Simulation summary

Cd$_{6}$S$_{2}$Se$_{3}$Te (No. 156) by mBEEF → calculated minimum vertical band gap 0.545 eV
BeO (beryllia) (No. 136), -0.5% uniaxial strain along [001] by HSE → calculated minimum vertical band gap 9.163 eV [experiment: unstrained BeO (wurtzite, P63mc): band gap 10.5 eV (approximate value)]